Calculated properties

The (111) face of RhAuBe$_{2}$ (Fm-3m) was studied in r2SCAN, where its work function φ equals 4.99 eV.

Within the study of a defect (r2SCAN, against HSE06's band edges), a Pd$_{\mathrm{i}}$ center in chalcopyrite copper indium diselenide is found to have an E$_{f}$(defect) at E$_{F}$ = (E$_{V}$ + E$_{C}$)/2 for the most favorable chemical potentials of 1.28 eV and an interstitial formation energy at mid-gap (elemental reference) of 1.01 eV.

The (011) face of Sc$_{2}$BiTe (Pbcm) was studied in r2SCAN, where its work function φ equals 3.55 eV.

ScMg$_{2}$Pt (Cmcm) was studied in r2SCAN, where its D$_{calc}$ equals 6.02 g/cm³, its energy relative to the most stable decomposition products equals 17 meV per atom, its cohesive energy equals 3.98 eV/atom and its density of states at the Fermi level equals 0.50 per eV per atom.